Calculated properties

Y8Au (P-62m, No. 189) by SevenNet-l3i5 (machine-learned potential) => bulk modulus B0 44 GPa
WNb2S6 (P-6m2), at 1.5 GPa by rev-vdW-DF2 => volume 18.6 Å³/atom
Ca2CoNi3 (C2/m, No. 12) by HSE (remark: doubtful: the cell isn't fully relaxed) => computed band gap Eg 0.00 eV
Cr5Co (Cmmm, No. 65), at the lattice parameters of V5Co by PBEsol+DMFT => largest persistent d-electron local moment in the paramagnet 0.989 μB, largest instantaneous d-electron local moment 2.215 μB, quasiparticle mass enhancement factor m*/mb 2.198